First-principles data

When CH3CNCH* + O* → CH2CNCH* + OH* on Ir(111) is calculated with harmonic transition-state theory on optB88-vdW//rev-vdW-DF2 (remark: the same calculation in rev-vdW-DF2 missed its lab check on barriers), the lg(k_f/s⁻¹) at 200 °C, site-normalised, unit coverages is 2.0, the lg(k_f/s⁻¹) at 300 °C, site-normalised, unit coverages is 3.9, the lg(k_f/s⁻¹) at 400 °C, site-normalised, unit coverages is 5.2 and the lg(k_rev/s⁻¹) at 300 °C, site-normalised, unit coverages is 6.3.
When the reaction MoBr4* + SiCl3* → MoBr3* + SiBrCl3* on Mo/Si-terminated tetragonal MoSi2(110) is calculated with harmonic transition-state theory on RPBE//rev-vdW-DF2 (remark: close to its periodic image, so may depend on the cell's size; a much lower path may exist), the lg(k_f/s⁻¹) at 200 °C, site-normalised, unit coverages is -1.1, the lg(k_f/s⁻¹) at 300 °C, site-normalised, unit coverages is 1.3, the lg(k_f/s⁻¹) at 400 °C, site-normalised, unit coverages is 3.0 and the lg(k_rev/s⁻¹) at 300 °C, site-normalised, unit coverages is 6.7.
We ran harmonic transition-state theory on optB88-vdW//rev-vdW-DF2 on the decomposition of *COOH to *CO and *OH over ScSi(010) terminated by both Sc and Si (lattice constants c < a < b) (remark: the same calculation in rev-vdW-DF2 missed its lab check on barriers; the program warned about an electronic state; the saddle is mainly another motion than the bond's breaking) and found that its lg(k_fwd/s⁻¹) at 200 °C is 9.7, its lg(k_fwd/s⁻¹) at 300 °C is 10.3, its lg(k_fwd/s⁻¹) at 400 °C is 10.7 and its lg(k_rev/s⁻¹) at 300 °C, site-normalised, unit coverages is -2.3.
When BBB(ads) → B2(ads) + B(ads) on Si-terminated C54-phase TiSi2(111) is calculated with harmonic transition-state theory on r2SCAN+rVV10//rev-vdW-DF2 (remark: the same calculation in rev-vdW-DF2 missed its lab check on barriers; the surface itself rearranges; only an estimate, as no saddle converged), the lg(k_fwd/s⁻¹) at 200 °C is 6.7, the lg(k_fwd/s⁻¹) at 300 °C is 7.8, the lg(k_fwd/s⁻¹) at 400 °C is 8.5 and the lg(k_rev/s⁻¹) at 300 °C, site-normalised, unit coverages is 5.8.
When the reaction MoCp(CO)(NO)* → Mo(CO)(NO)* + (Cp)* on Mo(321) is calculated with harmonic transition-state theory on optB88-vdW//rev-vdW-DF2 (remark: the same calculation in rev-vdW-DF2 missed its lab check on barriers; the barrier may be too low, as DFT didn't follow the whole path; the saddle is mainly another motion than the bond's breaking), the lg(k_fwd/s⁻¹) at 200 °C is 10.9, the lg(k_fwd/s⁻¹) at 300 °C is 11.3, the lg(k_fwd/s⁻¹) at 400 °C is 11.5 and the lg(k_rev/s⁻¹) at 300 °C, site-normalised, unit coverages is 5.4.
We ran harmonic transition-state theory on optB88-vdW//rev-vdW-DF2 on the transformation of surface-bound Ta(NH3)Cl2 into surface-bound Ta(HCl)(NH2)Cl on the nitrogen-terminated (10-11) face of epsilon-TaN (remark: the same calculation in rev-vdW-DF2 missed its lab check on barriers; further bonds break past the saddle) and found that its lg(k_fwd/s⁻¹) at 200 °C is -6.1, its lg(k_fwd/s⁻¹) at 300 °C is -2.8, its lg(k_fwd/s⁻¹) at 400 °C is -0.5 and its log10 k_b(300 °C) in s⁻¹, backward reaction is 6.6.
When the reaction Ti(CH3NCH2)(N(CH3)2)3* → Ti(N(CH3)2)3* + CH3NCH2* on Al-terminated γ-TiAl(110) is calculated with harmonic transition-state theory on rev-vdW-DF2 (remark: this method missed its lab check on barriers; a lower path, on which other bonds change too, may exist), the lg(k_fwd/s⁻¹) at 200 °C is 7.0, the lg(k_fwd/s⁻¹) at 300 °C is 8.2, the lg(k_fwd/s⁻¹) at 400 °C is 9.0 and the lg(k_rev/s⁻¹) at 300 °C, site-normalised, unit coverages is 0.0.
When the reaction (Cp)* → CHCHCHCHCH* on Ru(0001) is calculated with harmonic transition-state theory on r2SCAN+rVV10//rev-vdW-DF2 (remark: the same calculation in rev-vdW-DF2 missed its lab check on barriers), the lg(k_fwd/s⁻¹) at 200 °C is 3.3, the lg(k_fwd/s⁻¹) at 300 °C is 4.9, the lg(k_fwd/s⁻¹) at 400 °C is 6.1 and the log10 k_b(300 °C) in s⁻¹, backward reaction is 2.7.
We ran harmonic transition-state theory on RPBE//rev-vdW-DF2 on the reaction AlClI2* → AlClI* + I* on Al/Sc-terminated Al3Sc(111) and found that its lg(k_fwd/s⁻¹) at 200 °C is 12.5, its lg(k_fwd/s⁻¹) at 300 °C is 12.6, its lg(k_fwd/s⁻¹) at 400 °C is 12.6, its lg(k_rev/s⁻¹) at 300 °C, site-normalised, unit coverages is 10.0 and its log10 of the reaction probability per gas-surface collision at 300 °C is 0.0.
When the reaction Cu(acac)2* → Cu(acac)* + acac* on Al-terminated θ-CuAl2(001) precovered with 5.5 CH3 per nm² (1.83 nm² cell, acac: acetylacetonate) is calculated with harmonic transition-state theory on optB88-vdW//rev-vdW-DF2 (remark: the same calculation in rev-vdW-DF2 missed its lab check on clean surfaces' barriers; a bond is so stretched that an adsorbate may be little more than its pieces; the layer rearranges into a higher form than its reference, and a lower one may exist; the saddle has no imaginary mode on a rigid slab; the surface itself rearranges; may be too fast, as any rise to the separated fragments isn't counted), the lg(k_fwd/s⁻¹) at 200 °C is 7.4, the lg(k_fwd/s⁻¹) at 300 °C is 8.4 and the lg(k_fwd/s⁻¹) at 400 °C is 9.1.
We ran harmonic transition-state theory on rev-vdW-DF2 on the bond scission of adsorbed CHCHCO that gives CCHCO* and H* on cobalt (0001) (remark: this method missed its lab check on barriers) and found that its lg(k_fwd/s⁻¹) at 200 °C is 8.6, its lg(k_fwd/s⁻¹) at 300 °C is 9.4, its lg(k_fwd/s⁻¹) at 400 °C is 10.0 and its lg(k_rev/s⁻¹) at 300 °C, site-normalised, unit coverages is 9.0.
We ran harmonic transition-state theory on r2SCAN+rVV10//rev-vdW-DF2 on the bond scission of adsorbed CH3CH(CH2)OH that gives CH3C(CH2)OH* and H* on rhodium (111) (remark: the same calculation in rev-vdW-DF2 missed its lab check on barriers; the slab's lower magnetic state isn't used) and found that its lg(k_fwd/s⁻¹) at 200 °C is 9.7, its lg(k_fwd/s⁻¹) at 300 °C is 10.4, its lg(k_fwd/s⁻¹) at 400 °C is 10.8 and its lg(k_rev/s⁻¹) at 300 °C, site-normalised, unit coverages is 5.7.
When Mo(NH)Br3* → MoNBr3* + H* on the Mo/N-terminated β-Mo2N(001) surface is calculated with harmonic transition-state theory on rev-vdW-DF2 (remark: this method missed its lab check on barriers; the program warned about an electronic state), the lg(k_fwd/s⁻¹) at 200 °C is 3.9, the lg(k_fwd/s⁻¹) at 300 °C is 5.5 and the lg(k_fwd/s⁻¹) at 400 °C is 6.7.
We ran harmonic transition-state theory on r2SCAN+rVV10//rev-vdW-DF2 on Al(iPr-amd)(CH3)* → Al(CH3)* + iPr-amd* on Al/Co-terminated CoAl(110) (iPr-amd: N,N'-diisopropylacetamidinate) (remark: the same calculation in rev-vdW-DF2 missed its lab check on barriers; the slab's lower magnetic state isn't used) and found that its lg(k_fwd/s⁻¹) at 200 °C is 8.0, its lg(k_fwd/s⁻¹) at 300 °C is 8.5, its lg(k_fwd/s⁻¹) at 400 °C is 8.9 and its lg(k_rev/s⁻¹) at 300 °C, site-normalised, unit coverages is 6.4.
We ran harmonic transition-state theory on rev-vdW-DF2 on SiCl2I2(ads) → SiCl2I(ads) + I(ads) on CoSi(100) with mixed Co/Si termination (remark: this method missed its lab check on barriers; an adsorbed state has a lower form, perhaps behind a barrier) and found that its lg(k_fwd/s⁻¹) at 200 °C is 11.6, its lg(k_fwd/s⁻¹) at 300 °C is 11.8 and its lg(k_fwd/s⁻¹) at 400 °C is 12.0.
We ran harmonic transition-state theory on optB88-vdW//rev-vdW-DF2 on the reaction acac* + HI* → Hacac* + I* on Ni(111) (Hacac: acetylacetone (enol), acac: acetylacetonate) (remark: the same calculation in rev-vdW-DF2 missed its lab check on barriers) and found that its lg(k_f/s⁻¹) at 200 °C, site-normalised, unit coverages is 12.3, its lg(k_f/s⁻¹) at 300 °C, site-normalised, unit coverages is 12.4, its lg(k_f/s⁻¹) at 400 °C, site-normalised, unit coverages is 12.5 and its lg(k_rev/s⁻¹) at 300 °C, site-normalised, unit coverages is 0.6.
We ran harmonic transition-state theory on RPBE//rev-vdW-DF2 on the reaction SiCH3* → CH3* + Si* on Si-terminated IrSi(011) (axes b < a < c) and found that its lg(k_fwd/s⁻¹) at 200 °C is -1.9, its lg(k_fwd/s⁻¹) at 300 °C is 0.6, its lg(k_fwd/s⁻¹) at 400 °C is 2.3 and its lg(k_rev/s⁻¹) at 300 °C, site-normalised, unit coverages is 0.4.
We ran harmonic transition-state theory on rev-vdW-DF2 on the reaction MoF5* + SiI3* → MoF4* + SiFI3* on the Si-terminated Mo3Si(110) surface (remark: this method missed its lab check on barriers) and found that its lg(k_f/s⁻¹) at 200 °C, site-normalised, unit coverages is -0.6, its lg(k_f/s⁻¹) at 300 °C, site-normalised, unit coverages is 1.8 and its lg(k_f/s⁻¹) at 400 °C, site-normalised, unit coverages is 3.4.
When the reaction Al(N(CH3)2)2(Me-amd)* → Al(N(CH3)2)2* + Me-amd* on Al/Rh-terminated RhAl(110) (Me-amd: N,N'-dimethylacetamidinate) is calculated with harmonic transition-state theory on RPBE//rev-vdW-DF2 (remark: the barrier may be far too high, as the path may not begin at the reactant's lowest pose), the lg(k_fwd/s⁻¹) at 200 °C is 9.1, the lg(k_fwd/s⁻¹) at 300 °C is 9.9, the lg(k_fwd/s⁻¹) at 400 °C is 10.5, the lg(k_rev/s⁻¹) at 300 °C, site-normalised, unit coverages is 5.4 and the log10 of the reaction probability per gas-surface collision at 300 °C is -12.9.
We ran harmonic transition-state theory on r2SCAN+rVV10//rev-vdW-DF2 on the reaction Hf(N(CH3)2)* → Hf* + N(CH3)2* on Si-terminated HfSi(210) (axes b < c < a) (remark: the same calculation in rev-vdW-DF2 missed its lab check on barriers) and found that its lg(k_fwd/s⁻¹) at 200 °C is -4.0, its lg(k_fwd/s⁻¹) at 300 °C is -1.0, its lg(k_fwd/s⁻¹) at 400 °C is 1.2 and its lg(k_rev/s⁻¹) at 300 °C, site-normalised, unit coverages is 9.4.
When the reaction CH2CO* → CH2* + CO* on Si-terminated MnP-type RhSi(011) (axes b < a < c) is calculated with harmonic transition-state theory on r2SCAN+rVV10//rev-vdW-DF2 (remark: the same calculation in rev-vdW-DF2 missed its lab check on barriers), the lg(k_fwd/s⁻¹) at 200 °C is 2.3, the lg(k_fwd/s⁻¹) at 300 °C is 4.4, the lg(k_fwd/s⁻¹) at 400 °C is 5.8, the lg(k_rev/s⁻¹) at 300 °C, site-normalised, unit coverages is 6.0 and the log10 of the reaction probability per gas-surface collision at 300 °C is 0.0.
We ran harmonic transition-state theory on optB88-vdW//rev-vdW-DF2 on the reaction IrCp(CO)* → Ir(CO)* + (Cp)* on Al/Ir-terminated IrAl(110) (remark: the same calculation in rev-vdW-DF2 missed its lab check on barriers) and found that its lg(k_fwd/s⁻¹) at 200 °C is 3.7, its lg(k_fwd/s⁻¹) at 300 °C is 5.3, its lg(k_fwd/s⁻¹) at 400 °C is 6.4 and its lg(k_rev/s⁻¹) at 300 °C, site-normalised, unit coverages is 9.7.
We ran harmonic transition-state theory on r2SCAN+rVV10//rev-vdW-DF2 on the reaction CH3CH* → CH3* + CH* on Cu(111) (remark: the same calculation in rev-vdW-DF2 missed its lab check on barriers) and found that its lg(k_fwd/s⁻¹) at 200 °C is -1.1, its lg(k_fwd/s⁻¹) at 300 °C is 1.3, its lg(k_fwd/s⁻¹) at 400 °C is 3.0 and its lg(k_rev/s⁻¹) at 300 °C, site-normalised, unit coverages is 6.2.
We ran harmonic transition-state theory on r2SCAN+rVV10//rev-vdW-DF2 on the reaction chain-C6* → CCCC* + C2* on Si-terminated tetragonal WSi2(112) (chain-C6: a chain of bare carbon atoms) (remark: the same calculation in rev-vdW-DF2 missed its lab check on barriers) and found that its lg(k_fwd/s⁻¹) at 200 °C is -11.7, its lg(k_fwd/s⁻¹) at 300 °C is -7.1, its lg(k_fwd/s⁻¹) at 400 °C is -3.9 and its lg(k_rev/s⁻¹) at 300 °C, site-normalised, unit coverages is 3.7.
We ran harmonic transition-state theory on RPBE//rev-vdW-DF2 on Ta(CH3C(CH2)CH3)F4* → TaF4* + CH3C(CH2)CH3* on the Al-terminated Al3Ta(110) surface (remark: the barrier may be too low, as DFT didn't follow the whole path) and found that its lg(k_fwd/s⁻¹) at 200 °C is 3.9, its lg(k_fwd/s⁻¹) at 300 °C is 5.5, its lg(k_fwd/s⁻¹) at 400 °C is 6.7 and its lg(k_rev/s⁻¹) at 300 °C, site-normalised, unit coverages is 2.7.
When SiH3SiH2SiH2(ads) → SiH2SiH2(ads) + SiH3(ads) on NbSi2(10-12) with Si termination is calculated with harmonic transition-state theory on rev-vdW-DF2 (remark: this method missed its lab check on barriers), the lg(k_fwd/s⁻¹) at 200 °C is 10.5, the lg(k_fwd/s⁻¹) at 300 °C is 10.9 and the lg(k_fwd/s⁻¹) at 400 °C is 11.2.
We ran harmonic transition-state theory on r2SCAN+rVV10//rev-vdW-DF2 on SiHF2(ads) → SiHF(ads) + F(ads) on NiSi(111) with mixed Ni/Si termination (remark: the same calculation in rev-vdW-DF2 missed its lab check on barriers; the saddle has no imaginary mode on a rigid slab) and found that its lg(k_fwd/s⁻¹) at 200 °C is 7.0, its lg(k_fwd/s⁻¹) at 300 °C is 7.9, its lg(k_fwd/s⁻¹) at 400 °C is 8.5 and its lg(k_rev/s⁻¹) at 300 °C, site-normalised, unit coverages is 4.0.
We ran harmonic transition-state theory on RPBE//rev-vdW-DF2 on Al(CH3)3* → Al(CH3)2* + CH3* on W(110) (remark: the saddle is mainly another motion than the bond's breaking) and found that its lg(k_fwd/s⁻¹) at 200 °C is 13.0, its lg(k_fwd/s⁻¹) at 300 °C is 13.1, its lg(k_fwd/s⁻¹) at 400 °C is 13.1, its lg(k_rev/s⁻¹) at 300 °C, site-normalised, unit coverages is 5.0 and its log10 of the reaction probability per gas-surface collision at 300 °C is -1.0.
When the elementary step CHC* → CH* + C* on TiN(100) with mixed N/Ti termination is calculated with harmonic transition-state theory on RPBE//rev-vdW-DF2, the lg(k_fwd/s⁻¹) at 200 °C is -14.9, the lg(k_fwd/s⁻¹) at 300 °C is -10.3, the lg(k_fwd/s⁻¹) at 400 °C is -7.1 and the lg(k_rev/s⁻¹) at 300 °C, site-normalised, unit coverages is 9.3.
When surface decomposition of MoOCl* to MoCl* + O* on the Si termination of Mo5Si3(110) is calculated with harmonic transition-state theory on r2SCAN+rVV10//rev-vdW-DF2 (remark: the same calculation in rev-vdW-DF2 missed its lab check on barriers; the saddle has no imaginary mode on a rigid slab), the lg(k_fwd/s⁻¹) at 200 °C is 11.0, the lg(k_fwd/s⁻¹) at 300 °C is 11.4, the lg(k_fwd/s⁻¹) at 400 °C is 11.7 and the lg(k_rev/s⁻¹) at 300 °C, site-normalised, unit coverages is 8.0.
When surface decomposition of CNH2* to CNH* + H* on the Al termination of RuAl(100) is calculated with harmonic transition-state theory on rev-vdW-DF2 (remark: this method missed its lab check on barriers), the lg(k_fwd/s⁻¹) at 200 °C is 5.7, the lg(k_fwd/s⁻¹) at 300 °C is 7.0, the lg(k_fwd/s⁻¹) at 400 °C is 7.9 and the lg(k_rev/s⁻¹) at 300 °C, site-normalised, unit coverages is 2.1.